Calculated properties

NbW2B6 [R-3m]
functional: HSE
formation energy: -0.33 eV atom⁻¹